{"compound": "m-ZrO2", "system": "Mo_{Zr}, charge +1, spin 1/2, about C1 symmetry, nucleus: O with 3 Zr at 2.17 to 2.29 Å, 1 Mo at 2.19 Å and 1 O at 2.43 Å, 2.19 Å from the atom with the most spin", "method": "HSE06 hybrid DFT", "¹⁷O Fermi contact term [MHz]": 1.91, "A_dip(¹⁷O) (A∥ = A_iso + 2A_dip) [MHz]": -2.41, "CQ(¹⁷O) [MHz]": -2.00, "η": 0.51, "net spin within the atom's Voronoi cell [electrons]": 0.007, "site-projected net spin of p character (PAW sphere) [electrons]": -0.003}
{"compound": "monoclinic HfO2", "space_group": "P21/c", "system": "In on Hf's site next to Ti on Hf's site, charge 0, spin 1/2, about C1 symmetry, nucleus: O with 3 Hf at 2.04 to 2.15 Å, 2.67 Å from the atom with the most spin", "method": "DD-PBE0 on HSE06 geometries", "remark": "a lower, rearranged state exists", "¹⁷O Fermi contact term [MHz]": -9.35, "A_dip(¹⁷O) (A∥ = A_iso + 2A_dip) [MHz]": -9.09, "CQ(¹⁷O) [MHz]": 0.89, "net spin within the atom's Voronoi cell [electrons]": 0.052}
{"compound": "alpha-Al2O3", "system": "La_{Al}-Zr_{Al} associate, charge -1, spin 1, about C1 symmetry, nucleus: O with 3 Al at 1.82 to 2.02 Å and 1 La at 2.42 Å, 3.35 Å from the atom with the most spin", "method": "DD-PBE0 on HSE06 geometries", "¹⁷O Fermi contact term [MHz]": -6.16, "A_dip(¹⁷O) (A∥ = A_iso + 2A_dip) [MHz]": -1.54, "CQ(¹⁷O) [MHz]": 3.33, "net spin within the atom's Voronoi cell [electrons]": 0.045}